DFT results

DFT (LDA) predicts that the point defect Cl_S (site 2 of 7) in W4S7Te in P3m1 (1 of 21 replaced) has a theoretical HOMO-LUMO energy gap ΔEHL of 0.000 eV.
DFT-PBEsol predicts that the (010) surface of WMo2C3 in Cm (5.8 Å film) has a density of states within about 0.2 eV of the Fermi energy of 0.525 states/eV per atom.
DFT (LDA) predicts that the (110) surface of RuCo3Ni2 in Pmmm (8.1 Å film) (remark: doubtful: it includes the strain energy of another functional's geometry) has an E_surf of 2.68 J m⁻².
DFT-PBEsol predicts that Li2In2TaNb3N8 in C222 has a cell volume per atom of 10.6 Å^3/atom.
DFT-PBEsol predicts that the (10-10) surface plane of Ta2NbC3 in P-3m1 (10.9 Å thick) has a work function φ of 4.25 eV.
B3LYP predicts that TlScF4 in P4/mmm has a theoretical band gap Eg of 6.19 eV.
WC predicts that the point defect V_O (q = 0) (next to 3 Sn) in Sn3SiO8 in Cmmm (24-atom supercell, elemental reference states) has a defect formation enthalpy ΔHf of 3.88 eV.
DFT (LDA) gives FeB-type TiSi in Pnma a cell volume per atom of 14.2 Å^3/atom.